DFT results

Compound & Space group & Case & Method & Remark & Result & experiment \\
\hline
MgMoN2 & P63/mmc & -2% uniaxial strain along [0001] & r²SCAN & without LO-TO splitting & highest-frequency Γ mode without LO–TO splitting 812 1/cm & - \\
NbPd$_2$Al & P4/mmm, No. 123 & at 8 GPa & MACE-MPA-0 (machine-learned potential) & - & minimum optical phonon frequency ω$_{min}$ at the Γ point (imaginary modes negative) 116.0 1/cm & - \\
Cd$_2$Fe$_3$Si & R$\bar{3}$m, No. 166 & +0.8% biaxial strain in the (0001) plane & HSE06 & - & theoretical VBM–CBM gap 0.00 eV & - \\
ScPt2Zn & I4/mmm & - & HISS & - & elastic stiffness constant C$_{13}$ 137.2 GPa; elastic stiffness constant C$_{33}$ 257.4 GPa; elastic stiffness constant C$_{44}$ 95.75 GPa; Poisson's ratio (Voigt–Reuss–Hill average) 0.304; v$_L$ (polycrystal) 4.590 km s⁻¹; polycrystalline shear wave velocity 2.437 km s⁻¹ & - \\
ScGa$_4$N$_5$ & I$\bar{4}$m2, No. 119 & - & LDA & - & m$_h$* (harmonic average over directions) 0.729 mₑ & - \\
Zn3SSeTe & Cm, no. 8 & - & r²SCAN & - & theoretical VBM–CBM gap 1.62 eV & - \\
Y4ZrAl5 & P4/mmm & - & HSE06 & - & DOS within ~0.2 eV of E$_F$ 0.469 states/eV per atom & - \\
LaAlSn$_2$ & P$\bar{3}$m1, No. 164 & - & GGA-PBEsol & - & DOS within ~0.2 eV of E$_F$ 0.422 states/eV per atom & - \\
BaAlSb$_2$O$_8$ & P$\bar{3}$m1, No. 164 & - & LDA & - & theoretical VBM–CBM gap 0.00 eV & - \\
Cd$_2$Be$_2$S$_3$Se & R3m, No. 160 & -0.5% uniaxial strain along [1-100] & GGA-PBEsol & - & volume per atom 19.8 Å³ per atom & - \\
Zn2Hg3STe4 & Cm & - & r²SCAN & - & formation energy per atom -0.35 eV/atom & - \\
ScAuGe & P63mc & -0.5% uniaxial strain along [11-20] & MS-PBEl & - & DOS within ~0.2 eV of E$_F$ 0.320 states/eV per atom & - \\
MgCd$_3$Te$_3$Se & Pm, No. 6 & - & PET-MAD-S 1.6 (machine-learned potential) & - & volume per atom 33.2 Å³ per atom & - \\
La$_3$Cu & P4/mmm, No. 123 & - & r²SCAN & - & DOS within ~0.2 eV of E$_F$ 1.362 states/eV per atom; ⟨v$_F$⟩ 3.332 10⁵ m/s; Drude plasma energy ħω_p averaged over directions 4.516 eV; ħω_p,ab 4.732 eV; Drude ħω_p (c-axis component) 4.049 eV; direction-averaged ρλ 10.62 10⁻¹⁶ Ω m² & - \\
BaSr$_3$SbBr$_5$ & Imm2, No. 44 & -1.6% biaxial strain in the (010) plane & r²SCAN & - & elastic strain energy 3.274 meV/atom; mean in-plane stress (negative in compression) -0.886 GPa & - \\
zirconium(IV) sulfide & R$\bar{3}$m, No. 166 & +1% biaxial strain in the (0001) plane & r2SCAN+D3(BJ) & - & volume per atom 23.3 Å³ per atom & - \\
Hf$_3$RuCd$_2$ & P4/mmm, No. 123 & - & LDA & - & volume per atom 18.6 Å³ per atom & - \\
TiTaCSi & Pmm2, No. 25 & - & PET-MAD-S 1.6 (machine-learned potential) & - & shear modulus (VRH average) 65.86 GPa; aggregate Young's modulus Y (VRH) 175.1 GPa; Poisson's ratio (Voigt–Reuss–Hill average) 0.330; v$_L$ (polycrystal) 5.669 km s⁻¹; polycrystalline shear wave velocity 2.858 km s⁻¹; Debye temperature (elastic) 397.3 K & - \\
α-cristobalite SiO2 & P41212 & +1% biaxial strain in the (001) plane & Tersoff (force field) & - & elastic strain energy 0.942 meV/atom; mean in-plane stress (negative in compression) 0.991 GPa & - \\
ZrTiPt & I4mm, No. 107 & - & GGA-PBEsol & - & Debye temperature (elastic) 314.8 K & - \\
InBN2 & P-4m2 & - & r²SCAN & - & volume per atom 10.0 Å³ per atom & - \\
BaCaMgTe3 & Cmcm & +3% biaxial strain in the (100) plane & r²SCAN & - & elastic strain energy 8.163 meV/atom; mean in-plane stress (negative in compression) 1.169 GPa & - \\
SiGe & Imm2, No. 44 & - & HSE06 & - & theoretical VBM–CBM gap 0.55 eV & Si0.5Ge0.5 (alloy, amorphous): optical gap = 1.45 eV (film, hydrogenated a-Si,Ge:H, about 50 at.% Ge, glow discharge, Tauc plot) \\
wurtzite indium(III) antimonide & - & -4.5% biaxial strain in the (0001) plane, other dimensions held & GGA-PBEsol & - & minimum optical phonon frequency ω$_{min}$ at the Γ point (imaginary modes negative) 17.88 1/cm & - \\
phi-AgIn2 & I4/mcm & -3% biaxial strain in the (001) plane & r²SCAN & without LO-TO splitting & highest-frequency Γ mode without LO–TO splitting 162 1/cm & - \\
LiPd$_5$As & P4/mmm, No. 123 & - & r²SCAN & - & volume per atom 15.4 Å³ per atom & - \\
Pb3SSe2 & C2/m & - & GGA-PBEsol & - & volume per atom 27.5 Å³ per atom & - \\
Sc$_3$GaAlN$_5$ & R3m, No. 160 & - & GGA-PBEsol & without LO-TO splitting & highest-frequency Γ mode without LO–TO splitting 758 1/cm & - \\
barium aluminum niobate & Fm$\bar{3}$m, No. 225 & - & GGA-PBEsol & - & volume per atom 12.6 Å³ per atom & - \\
Mg$_5$S$_3$Te$_2$ & I$\bar{4}$m2, No. 119 & - & GGA-PBEsol & - & electron band mass 0.23 mₑ & - \\
La$_2$PdTe & R$\bar{3}$m, No. 166 & - & r2SCAN+rVV10 & - & DOS within ~0.2 eV of E$_F$ 0.591 states/eV per atom; ⟨v$_F$⟩ 2.768 10⁵ m/s & - \\
Ga$_5$N$_3$P$_2$ & R3m, No. 160 & - & r²SCAN & - & volume per atom 14.6 Å³ per atom & - \\